Q: What does the RPA on the volume (on r2SCAN's orbitals) give for SrCd2P2 (P-3m1)?
A: The volume in the random-phase approximation is 23.52 Å3/atom.

Q: What does DFT-r2SCAN give for a (150) slab of Zn₄NiZr (Cmcm) (non-spin-polarized)?
A: The surface energy γ is 1.47 J m⁻².

Q: What does DFT-r2SCAN give for corundum-type Nb₂Mg₄O₉?
A: The bulk modulus B is 160 GPa.

Q: What does diffusion Monte Carlo on cohesion (with LDA's fixed nodes) give for As₂TeSe₂ (P2₁/c)?
A: The DMC cohesive energy is 2.76 eV per atom.

Q: What does DFT-r2SCAN give for a (100) slab of B19 PdTi?
A: The surface energy γ is 1.76 J m⁻².

Task: estimate the DFT-r2SCAN result for Be₁₅Ni₂Ti₂ (R3̄m).
Answer: shear modulus μ 128 GPa and E 294 GPa

Task: estimate the DFT-r2SCAN result for NiCeSb (F4̄3m).
Answer: mean atomic volume 23.0 Å3/atom

Task: estimate the r2SCAN+rVV10 result for MnZn₃S₄ (P3m1).
Answer: stabilisation energy of non-collinear magnetic order with respect to the lowest-energy collinear order 15.5 meV per magnetic atom, energy gain of noncollinear order at fixed geometry 16.9 meV per magnetic atom, energy gain of noncoplanar order over the lowest coplanar or collinear state 0.0 meV per magnetic atom, energy gain of the lowest magnetic state found (collinear or noncollinear) over the trial's own order 15.5 meV per magnetic atom, angle between the nearest non-collinear spins 120 degrees and m_net per magnetic atom (spins free to rotate) 0.00 Bohr magnetons

Q: What does DFT-r2SCAN give for α-Be₁₇Ti₂?
A: The ΔH_f is -0.21 eV per atom.

Q: What does r2SCAN+U give for Li₃CuCO₇P (P2₁/m)?
A: The site magnetic moment (max.) is 0.72 Bohr magnetons, the magnetization is 0.00 T and the energy gain of the FM state over the most stable alternative spin configuration is -11 meV per magnetic atom.

Q: What does DFT-r2SCAN give for a (112) slab of GaAg₂LaGe (P4/nmm)?
A: The surface energy γ is 0.99 J m⁻².

Task: estimate the DFT-r2SCAN result for RuCoO₄ (Cmmm).
Answer: calculated E_g 0.00 eV

Q: What does DFT-r2SCAN give for Cu₃TlS₂ (C2/m)?
A: The magnetic moment per atom is 0.00 μ_B/atom.

Task: estimate the DFT-r2SCAN result for a (110) slab of zinc-blende MnTe.
Answer: surface energy γ 0.40 J m⁻²

Task: estimate the DFT-r2SCAN result for a (110) slab of CaS₂H₂ (Pnnm).
Answer: surface energy γ 0.33 J m⁻²

Task: estimate the DFT-r2SCAN result for NbGa₄O₈ (C2/m).
Answer: bulk modulus B 165 GPa

Q: What does r2SCAN+DMFT at 600 K with a fixed double counting give for SnZnTi₆ (Pm3̄)?
A: The magnetic-ion contribution to the states at the poorer edge of the DMFT gap (0 if there is no gap or a wide band sets it) is 0.00 %.

Q: What does DFT-HSE06 give for Th3Mg2Zn9 (Immm)?
A: The calculated E_g is 0.00 eV.

Q: What does DFT-HSE06 give for ScInTe3 (Cmc21)?
A: The calculated lowest direct bandgap is 1.22 eV and the calculated fundamental gap including spin–orbit effects is 0.75 eV.

Q: What does DFT-r2SCAN give for a (130) slab of MnY₂S₄ (Cmc2₁)?
A: The ionization potential (IP) is 4.80 eV.

Q: What does r2SCAN+rVV10 give for KMn3S6 (P-3m1)?
A: The mean atomic volume is 18.8 Å3/atom.

Task: estimate the r2SCAN+rVV10 result for Ba₃S₄I₂ (C2/m).
Answer: ΔH_f -1.78 eV per atom

Task: estimate the derived from r2SCAN and from the RPA on formation and cohesion (on r2SCAN's orbitals) result for ZrHf₂N₄ (Cmcm).
Answer: absolute difference between the RPA and DFT formation energies 0.136 eV per atom

Task: estimate the DFT-r2SCAN result for MgGeF₆ (R3̄).
Answer: mean atomic volume 11.9 Å3/atom